{"compound": "As vacancy in the interfacial region between Al2O3 and the In-terminated InAs(001) substrate", "system": "8.2 Å into the InAs from interface 2, the lower cation-terminated (001) face of InAs against Al2O3, at a site bonded to 4 In", "method": "HSE06", "remark": "one site in one model; a charge may be bound only by the small cell; this method missed its lab check", "effective correlation energy U (charge -1) [eV]": 0.65}
{"compound": "reaction Al(CH3)3* → Al(CH3)2* + CH3* on Al-terminated RuAl(100) precovered with 2.5 acac per nm²", "system": "1.61 nm² cell, acac: acetylacetonate", "method": "RPBE//rev-vdW-DF2", "reverse activation barrier from the separately adsorbed products [eV]": 1.31}
{"compound": "rupture of the Si–N linkage of the SiF2-NH moiety in a ring-shaped silicon nitride model cluster, SiF2NH(SiH2NH), by the OH⁻ ion in water", "system": "extra explicit waters: 3, etchant: 1 M, mechanism: associative", "method": "ωB97M-V/C-PCM//B3LYP-D4", "remark": "this method missed its lab check", "Gibbs energy of the reactant complex relative to the separated reactants (25 °C) [kJ/mol]": 37.9, "Gibbs energy of the first transition state relative to the separated reactants (Si-O forms and H transfer, 25 °C) [kJ/mol]": 36.5, "Gibbs energy of the intermediate relative to the separated reactants (adduct, 25 °C) [kJ/mol]": -56.5, "Gibbs energy of the second transition state relative to the separated reactants (Si-N breaks and 2 H transfers, 25 °C) [kJ/mol]": -53.0, "Gibbs energy of the product complex relative to the separated reactants (25 °C) [kJ/mol]": -158.2}
{"compound": "Pr-substituted polar orthorhombic Hf0.5Zr0.5O2 with Pr on 18.8% of cation sites and 4.69% of the O sites vacant to compensate it", "system": "zero external stress, one Hf13Zr13Pr6O61 SQS supercell, one domain, index 1 for the long axis and 3 for the polar axis, pointing along P relative to fluorite", "method": "r²SCAN", "remark": "not checked against measurements; the polar phase is strongly distorted", "elastic constant C11 [GPa]": 310, "elastic constant C22 [GPa]": 360, "elastic constant C33 [GPa]": 357, "elastic constant C23 [GPa]": 122, "elastic constant C13 [GPa]": 101, "elastic constant C12 [GPa]": 117}
{"compound": "reaction Al(N(CH3)2)(dmap)* → Al(N(CH3)2)* + dmap* on Al/Cu-terminated η2-CuAl(001) (axes b < c < a)", "system": "dmap: 1-dimethylamino-2-propoxide", "method": "harmonic transition-state theory on RPBE//rev-vdW-DF2", "log10 of the forward rate constant in s⁻¹ (200 °C)": -1.5, "log10 of the forward rate constant in s⁻¹ (300 °C)": 1.3, "log10 of the forward rate constant in s⁻¹ (400 °C)": 3.3, "log10 of the backward rate constant in s⁻¹ (300 °C, per site at unit coverages)": 4.4}
{"compound": "Ge", "space_group": "Fd-3m", "system": "interstitial C at the Lomer edge dislocation, Burgers vector 1/2⟨110⟩, line along ⟨110⟩, glide plane (001), core structure: 5/7 ring, one defect per 16.1 Å of line", "method": "r²SCAN", "remark": "the crystal between the cell's cores is strongly sheared", "distance from C to its nearest atom (in the bulk, charge +1) [Å]": 1.86, "Löwdin charge of C (in the bulk, charge +1) [e]": -0.65, "Hirshfeld moment of C (in the bulk, charge +1) [μB]": 0.52}
{"compound": "amorphous In-Zn oxide (In:Zn = 2:1)", "system": "Zn atom (bonded to 4 O at 1.91 to 2.22 Å), defect-free, quenched sample 3", "method": "HSE06 on r2SCAN geometries", "remark": "such values missed their lab check; a learned potential made the glass", "quadrupole coupling C_Q of ⁶⁷Zn [MHz]": 31.7}
{"compound": "one In atom filling a single Si vacancy 1.9 Å beneath the Co/Si-terminated (110) facet of CoSi2", "method": "rev-vdW-DF2", "height of In above the clean surface's top atoms [Å]": -1.77, "displacement of In from the lattice site [Å]": 0.10, "distance from In to the nearest Co [Å]": 2.48, "distance from In to the nearest Si [Å]": 2.69, "Bader charge of In [e]": 0.48, "largest displacement of a host atom [Å]": 0.29}